Simulation summary

1. TiCaCl6 (space group R-3m): r2SCAN+D3(BJ) (remark: doubtful: it relaxed to a cell whose proportions differ from the given one's by over 8%; without LO-TO splitting) top zone-centre optical mode 367 cm-1
2. BaAg2GeSe4 (space group I-42m): DFT (r2SCAN) heat of formation -0.85 eV/atom
3. Rb2CuNiCl6 (space group P-3m1): PBEsol+SOC density of electronic states g(E) within roughly 0.2 eV on either side of the Fermi level 0.545 states/eV per atom, maximum spin magnetic moment on a single atom 1.446 μB, maximum on-site orbital magnetic moment (absolute value) 0.147 μB
4. Nb4VRh5 (space group P4/mmm), +0.75% biaxial strain in the (001) plane: PET-OMat-S (machine-learned potential) V/N 15.7 Å3/atom
5. Mg2SiGeO6 (space group P1), uniaxial [001] strain of -0.75%: HSE06@PBE computed lowest direct bandgap 2.486 eV
6. SnRb2Cl4I2 (space group I4/mmm): DFT (r2SCAN) a-axis lattice constant 7.678 Å, c-axis length 10.60 Å, mass per unit volume 3.641 g/cm3, average nearest-neighbor distance 2.845 Å
7. La4BiSbSe2 (space group P2/m): DFT (PBEsol) wavenumber of the lowest-lying optical phonon at the Brillouin zone centre (negative if imaginary) 58.73 cm-1
8. NbLaPb2O6 (space group C2/m): M06-SX computed lowest direct bandgap 3.383 eV, median energy of optical transitions 7.305 eV
9. WAs4 (space group C2/c): SevenNet-0 (machine-learned potential) (remark: doubtful: it relaxed to a cell whose proportions differ from the given one's by over 8%) wavenumber of the lowest-lying optical phonon at the Brillouin zone centre (negative if imaginary) 40.32 cm-1
10. Sn3Mg3Se2Te4 (space group C2/m), uniaxial [001] strain of +2%: DFT (PBEsol) computed VBM–CBM gap 0.00 eV
11. D022 Pd3Ta (space group I4/mmm): DFT (r2SCAN) a-axis lattice constant 3.901 Å, c-axis length 8.014 Å, mass per unit volume 13.62 g/cm3, average nearest-neighbor distance 2.759 Å, distance from tantalum to the closest atom in its first coordination shell 2.759 Å, maximum first-shell bond length around tantalum 2.796 Å [experiment: a = 3.89 Å (TiAl3 type (DO22))]
12. Bi3Mg4Rb (space group P4/mmm): hybrid DFT (HSE06) (remark: doubtful) CBM effective mass 0.36 m_0
13. rhombohedral boron subnitride B13N2: DFT (r2SCAN) heat of formation -0.23 eV/atom
14. Ag5FI4 (space group I4/mmm): DFT (PBEsol) heat of formation -0.35 eV/atom
15. InAgPdPt (space group Pmmm): hybrid DFT (HSE06) (remark: doubtful: it includes the strain energy of another functional's geometry) heat of formation -0.49 eV/atom
16. Ru3V5 (space group P4/mmm), under biaxial strain of +2.25% in the (001) plane, other dimensions fixed: r2SCAN+SOC density of electronic states g(E) within roughly 0.2 eV on either side of the Fermi level 1.110 states/eV per atom, E(ε) − E(0) 23.56 meV/atom, mean in-plane normal stress in the tension-positive convention 12.09 GPa
17. In3AlMo2Sc (space group Cm): hybrid DFT (HSE06) (remark: doubtful: it includes the strain energy of another functional's geometry) heat of formation -0.05 eV/atom
18. Ni2Al3 (space group I4/mmm): rSCAN (remark: doubtful: it includes the strain energy of another functional's geometry) heat of formation -0.53 eV/atom [experiment: Ni2Al3 (P-3m1): formation enthalpy = -282.42 kJ/mol (298 K)]
19. MoAg2LiO3F3 (space group R3), using the Na2LiMoO3F3 cell parameters: optB88-vdW computed VBM–CBM gap 2.05 eV
20. C8H8BrNSe2 (space group P21): HISS computed lowest direct bandgap 2.620 eV
21. AlGa3PAs3 (space group P3m1), (10-10) in-plane biaxial strain of +1%: CHGNet 0.3.0 (machine-learned potential) E(ε) − E(0) 0.833 meV/atom, mean in-plane normal stress in the tension-positive convention 0.570 GPa
22. orthorhombic PbCsBr3 (space group Pnma), (010) in-plane biaxial strain of -0.5%: HSE06@PBE computed VBM–CBM gap 3.62 eV
23. Al8PdIrFe6 (space group I4/mmm): vdW-DF-C09 net spin moment 0.20 Bohr magnetons per atom
24. montroydite (HgO) (space group Pnma), uniaxial [100] strain of -0.75%: r2SCAN+rVV10 CBM effective mass 1.06 m_0